Calculated properties

crystal  space group  case  theory  remark  result  expt.
TiNbC2  R-3m  dilute Cr solute  r2SCAN  -  Cr solution energy E_sol 0.37 eV; Cr solution enthalpy at saturation 0.37 eV; ΔV per Cr atom -3.5 Å3  -
h-BN-type ZnO  -  -  r2SCAN+rVV10  -  mass density 6.03 g/cm^3; crystal binding energy relative to isolated atoms 3.88 eV/atom  ZnO (hexagonal, P63mc): cohesive energy = 3.7563 eV per atom (0 K); ZnO (zincite, P63mc): density = 5.6 g/cm³ (synthetic)
CaNi4B  P6/mmm  (10-10) surface, no spin  PBEsol  -  specific surface energy 1.99 J/m2  -
NbRuB  Cmcm, orthorhombic  -  r2SCAN  the magnetic order is undecided  maximum on-site magnetic moment 0.95 μ_B; magnetisation μ0M 0.32 T; absolute value of the spin polarization at EF 3 %; FM stabilisation energy against the most favourable competing order 2 meV per magnetic atom  -
La4Sn5Si2  Pmm2  (112) surface  r2SCAN  -  specific surface energy 0.72 J/m2  -
YZr3N4  Pm-3m  -  r2SCAN  -  mass density 6.90 g/cm^3; energy relative to competing phases 51 meV per atom; crystal binding energy relative to isolated atoms 6.96 eV/atom; density of states at the Fermi energy 0.28 per eV per atom  -
Bi3Ge6MoO18  P3, trigonal  -  HSE06  -  calculated smallest valence-to-conduction band separation at the same k-point 3.23 eV  -
Ba2YV3O11  P21/c, monoclinic  -  r2SCAN+U  -  magnetization M 0.00 Bohr magnetons per atom  -